crystal; symmetry; case; method; remark; result
wurtzite zinc monoxide; -; arsenic substitutional on zinc, spin-polarized, total moment 0 μB at charge state +3 and 1 μB at charge state +2; HISS; "one charge is never the lowest (negative U); from an extrapolated curve; such values missed their lab check"; "relaxation energy (charge +2, from the geometry of charge +3) 1.51 eV; Huang Rhys factor (charge +2, from the geometry of charge +3) 39"
amorphous Ga-Zn mixed oxide with a molar Ga-to-Zn ratio of 1:1; -; "Ga atom (bonded to 4 O; 3.57 Å from the defect) at an O vacancy holding one H (charge -1; as H on metal; the missing O was bonded to 2 Ga and 1 Zn; nearest metals Ga at 1.4 Å, Ga at 2.0 Å, Zn at 2.0 Å, Ga at 3.3 Å and Ga at 3.5 Å)"; HSE06 on r2SCAN geometries; "such values missed their lab check; a learned potential made the glass; metals trap two of the electrons; includes a lasting rearrangement of the glass"; quadrupole coupling C_Q of ⁷¹Ga -9.7 MHz
reaction Al(C2H5)2(acac)* → Al(C2H5)(acac)* + C2H5* on Al-terminated NiAl(100); -; acac: acetylacetonate; r2SCAN+rVV10//rev-vdW-DF2; this method puts whole depositions too far uphill; reaction energy (each species adsorbed separately) -0.75 eV
zinc-blende GaAs; F-43m; Co on Ga's site, charge -1, spin 3/2, about Td symmetry, nucleus: Ga with 4 As at 2.43 to 2.46 Å, 3.98 Å from the atom with the most spin, mean of 12 alike; hybrid DFT (HSE06); the isotropic part lacks core polarization; "isotropic ⁶⁹Ga hyperfine coupling a 11.7 MHz; axial ⁶⁹Ga hyperfine coupling b (A∥ = a + 2b) 0.68 MHz"
4H-SiC; P63mc; W on C's site, 4H polytype, hexagonal (h) C site, charge +2, W relaxed off the site, like an interstitial beside a vacancy; DFT (r2SCAN); -; displacement of W from the lattice site 1.51 Å
antipolar Pbca phase of ZrO₂ with Ca substituted on 6.25% of the cation sites and 3.12% of the O sites vacant for charge compensation; -; in-plane cell vectors of the polar phase's (001) plane scaled by -2% biaxial strain, own orientation of lowest energy, one special quasi-random Zr₃₀Ca₂O₆₂ cell; HSE06 on r2SCAN+rVV10 geometries; "not checked against measurements; the monoclinic phase is strongly distorted"; energy relative to the monoclinic film -13.6 meV per formula unit
the reaction Ru(acac)2(CO)2* → Ru(acac)(CO)2* + acac* on Ru(0001) precovered with 5.7 CO per nm²; -; 1.59 nm² cell, acac: acetylacetonate; harmonic transition-state theory on rev-vdW-DF2; "this method missed its lab check on clean surfaces' barriers; a lower path may have been missed; any barrier to entering the layer is left out; DFT didn't follow the whole path; may be too fast, as any rise to the separated fragments isn't counted"; log10 of the reaction probability per collision from the gas (300 °C, if the layer doesn't block it) 0.0
Mg substituting for Rh at the Σ5 (310)[001] symmetric tilt grain boundary in RhAl with the CsCl structure; -; A = 0.84 nm² per solute; DFT-PBEsol; not checked against measurements; segregation energy from a substitutional site in bulk RhAl (negative if bound) (most stable site) -1.65 eV
cleavage of Si-O in SiH₂(GeH₃)-OH by OH⁻ in water, SiH₂(GeH₃)-OH being a cluster model of SiGe; -; 3 additional explicit water molecules, 1 M etchant, associative mechanism; LC-ωPBE-D3(BJ)/SMD//B3LYP-D4; this method missed its lab check; "Gibbs energy barrier at 25 °C (largest rise from the reactants or any minimum reached first) 59.1 kJ/mol; log10 of the Eyring rate per bond in s⁻¹ (25 °C, 1 mol/L of etchant) 2.4"
antipolar orthorhombic (Pbca) Hf0.5Zr0.5O2 with Tb on 12.5% of the cation sites and compensating vacancies on 3.12% of the O sites; -; stress-free, one quasi-random Hf14Zr14Tb4O62 cell; HSE06 on r2SCAN+rVV10 geometries; "not checked against measurements; 4f levels left out"; "highest filled level relative to the polar Pca21 phase's (aligned at the anions) -0.06 eV; lowest empty level relative to the polar Pca21 phase's (aligned at the anions) -0.05 eV"
nonpolar Pbcn phase of Hf₀.₅Zr₀.₅O₂ with 3.12% cation-site Sc and 1.56% anion-site H substitution; -; unstressed, disorder represented by a single Zr₁₆Hf₁₅ScO₆₃H quasirandom cell; HSE06 on r2SCAN+rVV10 geometries; not checked against measurements; energy relative to the polar Pca21 phase 28.3 meV per formula unit
substitutional Mg at the Σ5(210)[001] symmetric tilt grain boundary in fcc Cu; -; 1 Mg atom per 0.14 nm² of GB, loaded normal to the GB at 0 K, lateral dimensions fixed, 30-site bicrystal, minimum width 3.6 Å, GB spacing 12 Å, strain relative to the clean bicrystal length, tension positive; RPBE; -; "normal stress (at 18% strain) 10.8 GPa; normal stress (at 18.75% strain) 10.8 GPa; normal stress (at 19.5% strain) 10.7 GPa"
monoclinic gallium sesquioxide; -; germanium–titanium complex (Ge_Ga–Ti_Ga), charge +1, spin 1/2, on the Ga site with 4 O at a mean 1.84 Å and the Ga site with 6 O at a mean 2.00 Å, about C1 symmetry, nucleus: Ga with 6 O at 1.93 to 2.04 Å, 3.11 Å from the atom with the most spin; hybrid DFT (HSE06); "rough, as it's sensitive to the k-mesh; the isotropic part lacks core polarization"; "principal ⁶⁹Ga hyperfine value (smallest in size) 76.5 MHz; principal ⁶⁹Ga hyperfine value (middle in size) 77.1 MHz; principal ⁶⁹Ga hyperfine value (largest in size) 79.7 MHz"
F/H-terminated AlN(101̄0) (one F per surface Al, one H per surface N); -; "etch step *Al + *NH2 + HBr(g) → *Al-Br + NH3(g) (HBr turning NH2 into NH3; once the site has reacted with 1 HBr), 0.93 nm² supercell"; HSE06-D3(BJ)//r2SCAN+rVV10; "not checked against measurements; a higher saddle may lie on the way; a lower path may exist; includes a rearrangement after desorption; includes the relief of any strain from the step before; the reference surface relaxed to a lower form; the saddle covers only a later part of the step"; overall barrier (largest rise from any state to a later one, desorption included) 3.01 eV
HCOOH* → HCOO* + H* on ethylbenzene-precovered Mo(321) (1.2 molecules/nm²); -; 1.67 nm² cell, PhEt: ethylbenzene; r2SCAN+rVV10//rev-vdW-DF2; not checked against measurements; reaction energy (each species adsorbed separately) -1.41 eV
amorphous In-Zn mixed oxide with a molar In-to-Zn ratio of 1:2; -; "Zn atom (neighbours O at 1.95, 1.97 and 2.04 Å; H at 1.71 Å; nearest metal Zn at 2.89 Å; 1.71 Å from the defect) at an O vacancy holding one H (charge -1; as H on metal; the missing O was bonded to 2 In and 2 Zn; nearest metals Zn at 1.9 Å, In at 2.1 Å, In at 2.3 Å, Zn at 2.7 Å and Zn at 3.2 Å)"; HSE06 ΔSCF on r2SCAN geometries; "not checked against measurements; a learned potential made the glass; it may ionize in a larger cell; metals trap two of the electrons, and in HSE06 such forms are almost never as stable as charge +1; without the cell's charged background, about 0.2 eV higher per unit of positive charge"; core-level Zn 2p binding-energy shift (relative to its element's mean in the defect-free film) 0.48 eV